Calculated properties

| crystal | symmetry | system | theory | remark | result |
|---|---|---|---|---|---|
| W_i in amorphous LaAlO3 | - | q = +3, EF = Eg/2 above the VBM, average of the lowest-energy sites of all cells | PBEsol on r2SCAN geometries | not checked against measurements; a learned potential made the glass | solution energy (against bulk W) 2.01 eV; solution energy (against a free W atom) -7.14 eV |
| bare hexagonal La2O3(0001) | - | surface O atom (bonded to 4 La; 0.7 Å below the adsorbate-free surface's top heavy atom) beside reacted SiHMe3 (split into C3H9Si (on O) and H (on La)), coverage 0.83 per nm² | r2SCAN+rVV10 | other products may be lower | shortest bond length O-La 2.29 Å; longest bond length O-La 2.77 Å |
| substitutional In on an Hf site near the amorphous HfO2/amorphous In3GaZn2O8 interface | - | a-HfO2 side, 1.2 Å from interface 2, site with 6 O nearest neighbors | HSE06 | one site in one model; this method missed its lab check | isotropic O-17 hyperfine coupling of the atom with the most spin (charge state 0) -59.3 MHz |
| amorphous In-Zn oxide (In:Zn = 1:2) | - | O atom (bonded to 4 In; 2.62 Å from the defect) at an O vacancy (charge +2; the missing O was bonded to 2 In and 2 Zn; nearest metals In at 2.4 Å, In at 2.4 Å, Zn at 2.5 Å, Zn at 2.5 Å and Zn at 2.8 Å) | r²SCAN | such values missed their lab check; a learned potential made the glass; includes a lasting rearrangement of the glass | quadrupole coupling C_Q of ¹⁷O 2.31 MHz; field-gradient asymmetry η 0.48 |
| Gd-doped tetragonal (P42/nmc) Hf0.75Zr0.25O2 with Gd on 6.25% of cation sites and compensating vacancies on 1.56% of O sites | - | cell and ions relaxed to zero stress, single Hf23Zr7Gd2O63 SQS cell | r2SCAN+rVV10 | - | effective coordination number of Gd 7.8; mean bond length of Gd 2.344 Å; effective coordination number of Hf 6.7; mean bond length of Hf 2.140 Å; effective coordination number of Zr 6.8; mean bond length of Zr 2.159 Å |
| reaction MoCp(CO)2(NO)* → MoCp(CO)(NO)* + CO* on Mo(111) | - | - | RPBE//rev-vdW-DF2 | an adsorbate's ring lies on the surface, and has nearly left its metal; it probably has a faster way to split | activation barrier from the adsorbed reactant 0.08 eV |
| bare WC(0001), ending in W | - | ordered monolayer of the thiol C10H5F17S (R-SH → RS* + ½ H2, R = 1H,1H,2H,2H-perfluorodecyl), 3.42 molecules/nm², 1 per cell | rev-vdW-DF2 | this kind of calculation missed its lab check | monolayer thickness (from the uncoated surface's top atom to the molecules', not counting H) 13.5 Å |
| hydroxylated (101) face of α-cristobalite SiO2 with 4.9 OH nm⁻² present as single silanols | - | band of the Hf-S stretch of SH bonded to Hf (mixed with the torsion of SH bonded to Hf; one mode per cell) at the reacting site after the step O-HfI3* + H2S → O-HfI2(SH)* + HI (earlier: HfI4 binds at O-H and loses I as HI), slab model with a cell area of 1.6 nm² | rev-vdW-DF2 | the product may have lower forms | mean length of the stretching bonds 2.474 Å |
| rutile SnO2 | P42/mnm | Cr on Sn's site, charge 0, spin 1, about D2h symmetry, nucleus: O with 1 Cr at 1.93 Å and 2 Sn at 2.11 Å, 1.93 Å from the atom with the most spin, mean of 2 alike | HSE06 | - | net p spin on the atom (in its PAW sphere) -0.049 electrons |
| amorphous In-Ga-Zn oxide (In:Ga:Zn = 3:1:1) | - | O atom (neighbours In at 2.03 Å (which has 5 O), In at 2.04 Å (5 O), In at 2.16 Å (6 O); 3.88 Å from the defect) at an O vacancy (charge 0; the missing O was bonded to 1 In and 2 Ga; nearest metals In at 1.4 Å, Ga at 1.8 Å, Ga at 2.3 Å, In at 3.5 Å and In at 3.5 Å) | r2SCAN with half a core hole | such values missed their lab check; a learned potential made the glass; it may ionize in a larger cell | shift of the onset of the O K-edge absorption (relative to the same atom without the defect) -0.40 eV; shift of the centroid of the O K-edge absorption (relative to the same atom without the defect) 0.26 eV |
| gas-phase reaction Nb((CH3)3CN)(N(CH3)2)3 + BCl3 ⟶ Nb(BCl2NC(CH3)3)(N(CH3)2)3Cl, an addition | - | - | transition-state theory with Eckart tunneling on ωB97M-V//ωB97X-D3(BJ) | not checked against measurements; overstated, as the saddle lies below the reactants; may be far slower at low pressure | log10 of the reaction probability per collision (100 °C, high-pressure limit) -5.4; log10 of the reaction probability per collision (200 °C, high-pressure limit) -5.6; log10 of the reaction probability per collision (300 °C, high-pressure limit) -5.6; log10 of the reaction probability per collision (400 °C, high-pressure limit) -5.7 |
| Ni2Si | Pnma | Al on Ni's site, the lowest of the inequivalent sites | PBEsol on r2SCAN geometries | not checked against measurements | solution energy (against bulk Al and bulk Ni) 0.85 eV |
| reaction in water in which H2O2, acting with HCl, oxidizes the Ge–Si bond of GeH2(OH)-SiH3 (a molecular model of SiGe) | - | +3 explicit H2O, [preassociated etchant] = 1 M, stepwise oxidation | PBE0-D3(BJ)/SMD//B3LYP-D4 | this method missed its lab check; ωB97M-V's barriers for Ge and SiGe are far above those from measured etch rates | Gibbs energy barrier at 25 °C (largest rise from the reactants or any minimum reached first) 87.5 kJ/mol; log10 of the Eyring rate per bond in s⁻¹ (25 °C, 1 mol/L of preassociated etchant) -2.5 |
| orthorhombic IrSi | Pnma | migration of the chlorine interstitial | r2SCAN+rVV10 on rescaled r2SCAN geometries | not checked against measurements; the small cell strains the interstitial, raising its energy; the small cell strains the saddle, raising its energy | migration barrier for diffusion along [010] (without zero-point energy) 1.09 eV; migration barrier for diffusion along [010] (with zero-point energy from r2SCAN) 1.06 eV |
| CaF2(111) | - | reaction Ca(C2H5)* + F* → Ca vacancy + CaF(C2H5)(g) at a top Ca atom (originally bonded to 7 F), 1.52 nm² cell | ωB97M-V//r2SCAN+rVV10 | not checked against measurements | desorption energy of the etch product 6.22 eV |
| P in place of Si at the coincidence-lattice heterointerface of C54 TiSi2(001) and Ti-terminated TiN(111) | - | interfacial area of 1.38 nm² per solute, 7:19 surface-cell matching, rotated 4.2°, strains of -3.1% and -3.6% applied to TiN, a the shortest and c the longest lattice axis | RPBE | the same calculation in r2SCAN missed its lab check; an idealized interface, with no sites tried inside the TiN; the host has moments that may be an artifact; the interface was relaxed in a higher electronic state; the conductor would break within itself first | Rice-Wang change in the work of separation per solute atom (negative if embrittling) (solute on the TiSi2 fracture surface) 0.01 eV |
| AlSb(110) surface without adsorbates | - | reaction AsH3(g) → AsH2* + H* (dissociative adsorption; AsH2 goes to the Al atom and H to the Sb atom) at two bonded surface atoms (bare Al and bare Sb), 1.61 nm² simulation cell | r2SCAN+rVV10 | not checked against measurements | adsorption energy before reaction (negative if bound) -0.79 eV; reaction energy (from the separated reactants to the product) -0.35 eV; reaction energy (from the separated reactants to the product, at the best site found) -0.77 eV |
| monoclinic HfO2 | P2_1/c | sulfur substituting for oxygen next to yttrium substituting for hafnium, charge 0, spin 1/2, on the O site with 3 Hf at a mean 2.08 Å, about C1 symmetry, nucleus: O with 3 Hf at 2.11 to 2.24 Å and 1 Y at 2.32 Å, 2.92 Å from the atom with the most spin | HSE06 | this charge is never the stable one | isotropic ¹⁷O hyperfine coupling a -13.0 MHz; axial ¹⁷O hyperfine coupling b (A∥ = a + 2b) -5.71 MHz; quadrupole coupling eQVzz/h of ¹⁷O 0.44 MHz; field-gradient asymmetry η 0.30; net spin on the atom (in its Voronoi cell) 0.038 electrons; net s spin on the atom (in its PAW sphere) 0.002 electrons |
| As DB (backed by 2 Ga) near the Al2O3/GaAs(001) interface (As-terminated GaAs) | - | 0.7 Å into the GaAs from interface 1, the upper As-terminated (001) face of GaAs against Al2O3, total charge 0, reaction: As-H + H′2 → As-H′ + HH′ | HSE06 | one path at one site in one model; an end point may not be fully relaxed; more than one step, with one saddle converged; the path dips below its start; not checked against measurements | forward barrier 1.12 eV |
| gaseous SeS2 | - | name: selenium disulfide | binary-encounter-Bethe (BEB) theory on Hartree-Fock orbitals with an ωB97M-V threshold | this method missed its lab check; its ionization threshold is unsure; spin-contaminated | peak total electron-impact ionization cross section 10.9 Å² |
| unsupported w-ZnO(0001) film (P6_3mc, 7 cation layers) | - | 2×2 cell, with 2 × (OH⁻ added on the positive face and H⁺ added on the negative face), doped with 2 N for O and 1 O vacancy per 36 Å² cell, dopants in the outermost cation layer at the polarization's positive face | r2SCAN+rVV10 | not checked against measurements; sensitive to the arrangement of H; the k-mesh can miss a band edge | ionisation energy (polarization's positive face) 4.21 eV; ionisation energy (polarization's negative face) 4.02 eV; electron affinity (polarization's positive face) 3.59 eV; electron affinity (polarization's negative face) 3.39 eV; computed band gap (counting any surface states) 0.63 eV |
| Ag_Sc in ScSi(010) (Sc termination, depth 4.8 Å) | - | lattice parameters c < a < b | rev-vdW-DF2 | - | height of Ag above the clean surface's top atoms -4.58 Å; displacement of Ag from the lattice site 0.25 Å; distance from Ag to the nearest Si 2.58 Å; Bader charge of Ag -0.27 e; largest displacement of a host atom 0.08 Å |
| diamond cubic Si | - | substitutional tellurium impurity next to a substitutional zinc impurity, charge +1, spin 1/2, about Cs symmetry, nucleus: Zn with 3 Si at 2.32 to 2.39 Å and 1 Te at 2.69 Å, part of the defect, 2.39 Å from the atom with the most spin | r2SCAN on HSE06 geometries | probably depends on the cell's size; the sign means little, as η is near 1 | quadrupole coupling eQVzz/h of ⁶⁷Zn -34.4 MHz |
| (001) slab in vacuum with 6 cation layers cleaved from bulk α-PbO2-type TiO2 (space group Pbcn) | - | Miller indices referred to a 4.5 × 5.5 × 4.9 Å cell, 2×1 surface cell, 3 H2O adsorbed per 50 Å² cell on each surface | r2SCAN on r2SCAN+rVV10 geometries | not checked against measurements; these methods wrongly put other TiO2 phases below rutile | energy relative to the bulk rutile (P42/mnm) phase and free H2O at 0 K -4.6 meV per cation; energy of the crystal that it was cut from relative to the bulk rutile (P42/mnm) phase -19.5 meV per cation |
| Ge-O bond-breaking step in wet etching of SiGe (modeled by the Ge(SiH3)3-OH cluster) by liquid water | - | 3 additional explicit water molecules, pure water, direct pathway without an adduct | LC-ωPBE-D3(BJ)/SMD//B3LYP-D4 | this method missed its lab check; the change with temperature is unreliable | log10 of the Eyring rate per bond in s⁻¹ (80 °C, in pure water) -4.6; log10 of the Eyring rate per bond in s⁻¹ (160 °C, in pure water) -2.9 |
| SiI3OCH3 adsorbed on the Si-terminated HfSi(210) surface (b < c < a) | - | - | r2SCAN+rVV10//rev-vdW-DF2 | the same calculation in rev-vdW-DF2 missed its lab check on binding energies; an adsorbate has partly split; some starts fell apart, so it may be short-lived | harmonic free energy of adsorption at 10 Pa (200 °C) -1.25 eV; harmonic free energy of adsorption at 10 Pa (300 °C) -0.99 eV; harmonic free energy of adsorption at 10 Pa (400 °C) -0.73 eV |
| a Ge vacancy near the interface of GeO2 on Ge(001) | - | 8.4 Å into the Ge from interface 2, at a site bonded to 4 Ge | HSE06 | one site in one model | net spin moment (charge state -2) 0.00 μB; shortest distance across the vacancy, Ge-Ge (charge state -2) 3.05 Å |
| cubic MgZn7Se8 | F-43m | barium substituting for magnesium, chemically ordered alloy | DD-RSH-CAM | - | transition level above valence band (+1/0) 0.53 eV; transition level below conduction band (+1/0) 2.67 eV |
| SiI3OC(CH3)(CHC(CH3)(O))(ads) → SiI2OC(CH3)(CHC(CH3)(O))(ads) + I(ads) on CoSi2(110) (Co/Si-terminated) | - | - | harmonic transition-state theory on rev-vdW-DF2 | this method missed its lab check on barriers; a lower, chelated state may have been missed; the saddle has no imaginary mode on a rigid slab | log10 of the forward rate constant in s⁻¹ (200 °C) 10.6; log10 of the forward rate constant in s⁻¹ (300 °C) 11.0; log10 of the forward rate constant in s⁻¹ (400 °C) 11.3 |
| bare Pd(100) | - | recoil ejection of Pd from the surface, kick along the outward normal to the Pd atom, which has 8 Pd-Pd bonds to the surface and is outermost, 1.21 nm² cell at 0 K, one trajectory after a recoil of 5.426 eV | r2SCAN molecular dynamics | - | force pulling the Pd back (at 16.84 fs) 1.33 eV/Å; force pulling the Pd back (at 35.42 fs) 1.59 eV/Å; force pulling the Pd back (at 52.36 fs) 1.74 eV/Å; force pulling the Pd back (at 75.34 fs) 1.70 eV/Å; force pulling the Pd back (at 102.78 fs) 1.38 eV/Å; force pulling the Pd back (at 130.54 fs) 1.01 eV/Å |
| monoclinic ZrO2 | P21/c | Ir on Zr's site, charge -2, spin 1/2, about C1 symmetry, nucleus: Ir with 4 O at 1.93 to 2.07 Å and 1 Zr at 2.83 Å, part of the defect and with the most spin | DD-PBE0 on HSE06 geometries | transition-metal guests' couplings missed their lab check; this charge is never the stable one; the orbital term is left out, and may be large; the isotropic part lacks core polarization | axial ¹⁹³Ir hyperfine coupling b (A∥ = a + 2b) -22.3 MHz |
| the gas-phase ligand exchange Ru(Me-amd)2(CO)2 + SiH(CH3)3 → RuH(Me-amd)(CO)2 + Si(CH3)3(N(C(CH3)(NCH3))(CH3)) | - | Me-amd: N,N'-dimethylacetamidinate | r2SCAN-D4//ωB97X-D3(BJ) | not checked against measurements; part of the path wasn't followed, so the barrier may be higher | activation enthalpy at 298 K (from separated reactants, singlet path) 83.6 kJ/mol |